rhombohedral Mn4O3S3 in R32, no. 155, (0001) biaxial strain, ε = +3% by r²SCAN → maximum atom-resolved spin moment 4.352 μB
rhombohedral Li2TaNbO6 in R3, no. 146, (0001) biaxial strain, ε = +2.4% by HSE → theoretical minimum direct band gap 4.963 eV
tetragonal Sc3Ta3Cd2 in P-4m2, no. 115, +2% biaxial (100) strain at constant perpendicular cell length by GGA-PBE → theoretical band gap Eg 0.00 eV
rhombohedral Zn2HfSnO6 in R3, no. 146, shear strain of +4.5% between the [0001] and [11-20] directions by HSE06@PBE (remark: doubtful: the step to a band edge, which was taken from another method's bands, may not hold here) → theoretical band gap Eg 4.25 eV
Sn3GeS2Se6 in P-3m1 by GGA-PBEsol (remark: doubtful: the gap is so narrow that the bands may be crossed or inverted) → theoretical band gap Eg 0.03 eV
monoclinic Au3In2Ag in C2/m, no. 12 by rev-vdW-DF2 → atomic volume 20.0 Å³ per atom
GaSbSeTe2, ultrathin sheet, with the lattice vectors of InSbSeTe2 by HSE03 → theoretical minimum direct band gap 1.227 eV
tetragonal Cs2CdF2Cl2 in P4/mmm, no. 123 by r2SCAN+D3(BJ) → enthalpy of formation -2.36 eV atom⁻¹
hexagonal LaH2F in P6/mmm, no. 191, uniaxially strained by -3% along [11-20], zero transverse strain by HSE06@PBE → theoretical band gap Eg 3.16 eV
orthorhombic LiAuS in Fddd, no. 70, (100) biaxial strain, ε = +3% by GGA-PBE → theoretical band gap Eg 1.55 eV
Li3TaO4 in Pmn21, -0.5% uniaxial strain along [001] by GGA-PBEsol → E(ε) − E(0) 0.021 meV atom⁻¹, uniaxial stress σ (positive in tension) -0.080 GPa
SnSi2CGe2 in P3m1, at 10 GPa by r²SCAN → theoretical band gap Eg 0.00 eV
MgNiClBr3, sheet by SevenNet-0 (machine-learned potential) → enthalpy of formation -1.11 eV atom⁻¹
2H-WTe2 in P63/mmc by r2SCAN+rVV10 (remark: without LO-TO splitting) → maximum zone-center phonon frequency (no LO-TO splitting) 246 cm-1
monoclinic CHf2O6 in C2, no. 5 by MACE-MPA-0+D3(BJ) (machine-learned potential) → atomic volume 13.1 Å³ per atom
monoclinic PtNi4CuAl6 in Pm, no. 6 by GGA-PBEsol → atomic volume 12.4 Å³ per atom